Simulation summary

- Pd8AuIn2 (C2/m): PET-MAD-S 1.6 (machine-learned potential) VRH shear modulus G 43.04 GPa, E_VRH 117.1 GPa, polycrystalline Poisson's ratio ν (Hill average) 0.361, longitudinal wave velocity of the polycrystalline aggregate 4.050 km s⁻¹, transverse elastic wave velocity in the polycrystal 1.890 km s⁻¹, θD^el 251.4 K
- NbRhAs (Pnma): PET-MAD-S 1.6 (machine-learned potential) VRH shear modulus G 59.75 GPa, E_VRH 163.3 GPa, frequency of the highest optical mode at Γ in the computed cell 286.3 cm^-1, polycrystalline Poisson's ratio ν (Hill average) 0.367, longitudinal wave velocity of the polycrystalline aggregate 5.397 km s⁻¹, transverse elastic wave velocity in the polycrystal 2.477 km s⁻¹
- Pt7Ni2 (P-31m): EAM (force field) VRH shear modulus G 70.36 GPa, E_VRH 193.8 GPa, elastic stiffness constant C11 373.6 GPa, elastic stiffness constant C12 222.1 GPa, elastic stiffness constant C13 200.2 GPa, elastic stiffness constant C33 376.8 GPa
- TaPt3Ni (C2/c): EAM (force field) VRH shear modulus G 52.88 GPa, E_VRH 147.0 GPa, polycrystalline Poisson's ratio ν (Hill average) 0.390, longitudinal wave velocity of the polycrystalline aggregate 3.953 km s⁻¹, transverse elastic wave velocity in the polycrystal 1.681 km s⁻¹, θD^el 231.3 K
- Pb3S2Se (Immm): PET-OMat-S (machine-learned potential) VRH shear modulus G 24.15 GPa, E_VRH 62.39 GPa, polycrystalline Poisson's ratio ν (Hill average) 0.291, longitudinal wave velocity of the polycrystalline aggregate 3.299 km s⁻¹, transverse elastic wave velocity in the polycrystal 1.790 km s⁻¹, θD^el 195.6 K
- Co2Pt3 (Fmmm): EAM (force field) VRH shear modulus G 70.80 GPa, E_VRH 193.9 GPa, elastic stiffness constant C11 367.8 GPa, elastic stiffness constant C12 182.6 GPa, elastic stiffness constant C13 219.6 GPa, elastic stiffness constant C33 271.8 GPa
- Sn3Ge4 (C2/m): PET-MAD-S 1.6 (machine-learned potential) VRH shear modulus G 25.70 GPa, E_VRH 65.90 GPa, polycrystalline Poisson's ratio ν (Hill average) 0.282, empirically predicted hardness HV 3.880 GPa, longitudinal wave velocity of the polycrystalline aggregate 3.943 km s⁻¹, transverse elastic wave velocity in the polycrystal 2.172 km s⁻¹
- TeSe3O8 (C2): DFT (PBEsol) VRH shear modulus G 20.21 GPa, E_VRH 49.91 GPa, frequency of the highest optical mode at Γ in the computed cell 822.5 cm^-1, longitudinal wave velocity of the polycrystalline aggregate 3.463 km s⁻¹, transverse elastic wave velocity in the polycrystal 2.039 km s⁻¹, θD^el 279.0 K
- TiV2Ir (Ama2): PET-OMAD-S (machine-learned potential) VRH shear modulus G 92.65 GPa, E_VRH 241.7 GPa, polycrystalline Poisson's ratio ν (Hill average) 0.304, longitudinal wave velocity of the polycrystalline aggregate 5.662 km s⁻¹, transverse elastic wave velocity in the polycrystal 3.003 km s⁻¹, θD^el 416.4 K
- HgZnS2 (Cm): Stillinger-Weber (force field) VRH shear modulus G 23.67 GPa, E_VRH 64.30 GPa, polycrystalline Poisson's ratio ν (Hill average) 0.359, longitudinal wave velocity of the polycrystalline aggregate 4.182 km s⁻¹, transverse elastic wave velocity in the polycrystal 1.964 km s⁻¹, θD^el 233.7 K
- Y6BiSb2O6 (Fmmm): MACE-MPA-0 (machine-learned potential) VRH shear modulus G 29.60 GPa, E_VRH 79.31 GPa, frequency of the highest optical mode at Γ in the computed cell 562.6 cm^-1, alloy formation enthalpy from the I4/mmm parent compounds Y2BiO2 and Y2SbO2 2.238 meV per atom, polycrystalline Poisson's ratio ν (Hill average) 0.340, longitudinal wave velocity of the polycrystalline aggregate 4.516 km s⁻¹
- Sc6Ag5Sn (Immm): MACE-MPA-0 (machine-learned potential) VRH shear modulus G 27.84 GPa, E_VRH 73.47 GPa, polycrystalline Poisson's ratio ν (Hill average) 0.319, longitudinal wave velocity of the polycrystalline aggregate 4.111 km s⁻¹, transverse elastic wave velocity in the polycrystal 2.118 km s⁻¹, θD^el 257.2 K
- Pt3Ag2 (I4/mmm): MACE-MPA-0 (machine-learned potential) VRH shear modulus G 49.91 GPa, E_VRH 135.4 GPa, elastic stiffness constant C11 269.4 GPa, elastic stiffness constant C12 84.22 GPa, elastic stiffness constant C13 131.0 GPa, elastic stiffness constant C33 187.1 GPa
- SrCaRuH6 (F-43m): DFT (r2SCAN) VRH shear modulus G 37.74 GPa, E_VRH 92.60 GPa, alloy formation enthalpy from the Fm-3m parent compounds Sr2RuH6 and Ca2RuH6 11.57 meV per atom, polycrystalline Poisson's ratio ν (Hill average) 0.227, longitudinal wave velocity of the polycrystalline aggregate 5.276 km s⁻¹, transverse elastic wave velocity in the polycrystal 3.136 km s⁻¹
- MgHfZrPd (P4mm): PET-OMAD-S (machine-learned potential) VRH shear modulus G 35.98 GPa, E_VRH 94.25 GPa, elastic stiffness constant C11 145.1 GPa, elastic stiffness constant C12 63.30 GPa, elastic stiffness constant C13 74.50 GPa, elastic stiffness constant C33 77.24 GPa
- Fe4CoNi15 (P4/mmm): EAM (force field) VRH shear modulus G 72.01 GPa, E_VRH 188.4 GPa, elastic stiffness constant C11 209.6 GPa, elastic stiffness constant C12 140.4 GPa, elastic stiffness constant C13 140.7 GPa, elastic stiffness constant C33 209.1 GPa
- Ir2CoAl (P3m1): MACE-MPA-0 (machine-learned potential) VRH shear modulus G 98.22 GPa, E_VRH 256.3 GPa, elastic stiffness constant C11 371.7 GPa, elastic stiffness constant C12 163.3 GPa, elastic stiffness constant C13 138.8 GPa, elastic stiffness constant C33 345.5 GPa
- Hf4FeGa (P4/mcc): MACE-MPA-0 (machine-learned potential) VRH shear modulus G 40.62 GPa, E_VRH 107.6 GPa, elastic stiffness constant C11 153.1 GPa, elastic stiffness constant C12 97.16 GPa, elastic stiffness constant C13 65.75 GPa, elastic stiffness constant C33 156.5 GPa
- Bi3GaO6 (P2_1/c): SevenNet-l3i5 (machine-learned potential) VRH shear modulus G 45.35 GPa, E_VRH 120.9 GPa, polycrystalline Poisson's ratio ν (Hill average) 0.333, longitudinal wave velocity of the polycrystalline aggregate 4.437 km s⁻¹, transverse elastic wave velocity in the polycrystal 2.221 km s⁻¹, θD^el 305.5 K
- scheelite-type calcium molybdate (I4_1/a): DFT (PBEsol) VRH shear modulus G 37.63 GPa, E_VRH 97.96 GPa, elastic stiffness constant C11 144.8 GPa, elastic stiffness constant C12 64.12 GPa, elastic stiffness constant C13 49.74 GPa, elastic stiffness constant C33 127.2 GPa; vs experiment: shear modulus = 40 GPa, Young's modulus = 103 GPa, C11 = 144 GPa (single crystal, 293 K), C12 = 64.8 GPa (single crystal, 293 K), C13 = 44.6 GPa (single crystal), C33 = 127 GPa (powellite, single crystal, 298 K)
- Ta2Nb3Au (Cmmm): SevenNet-l3i5 (machine-learned potential) VRH shear modulus G 26.78 GPa, E_VRH 76.53 GPa, frequency of the highest optical mode at Γ in the computed cell 166.1 cm^-1, alloy formation enthalpy from the Cmmm parent compounds Nb5Au and Ta5Au -7.981 meV per atom, polycrystalline Poisson's ratio ν (Hill average) 0.429, longitudinal wave velocity of the polycrystalline aggregate 4.123 km s⁻¹
- Ti4Ru8Sn3Ge (Pm-3m): PET-MAD-S 1.6 (machine-learned potential) VRH shear modulus G 127.4 GPa, E_VRH 316.4 GPa, frequency of the highest optical mode at Γ in the computed cell 329.2 cm^-1, alloy formation enthalpy from the Fm-3m parent compounds TiRu2Ge and TiRu2Sn 6.288 meV per atom, polycrystalline Poisson's ratio ν (Hill average) 0.241, longitudinal wave velocity of the polycrystalline aggregate 6.131 km s⁻¹
- Zn3TeSe2 (I2_12_12_1): SevenNet-l3i5 (machine-learned potential) VRH shear modulus G 23.62 GPa, E_VRH 62.41 GPa, frequency of the highest optical mode at Γ in the computed cell 203.9 cm^-1, alloy formation enthalpy from the P6422 parent compounds ZnTe and ZnSe 11.88 meV per atom, polycrystalline Poisson's ratio ν (Hill average) 0.321, longitudinal wave velocity of the polycrystalline aggregate 3.948 km s⁻¹
- SiSnBi (Cm): SevenNet-l3i5 (machine-learned potential) VRH shear modulus G 9.37 GPa, E_VRH 25.94 GPa, polycrystalline Poisson's ratio ν (Hill average) 0.383, longitudinal wave velocity of the polycrystalline aggregate 2.547 km s⁻¹, transverse elastic wave velocity in the polycrystal 1.108 km s⁻¹, θD^el 126.1 K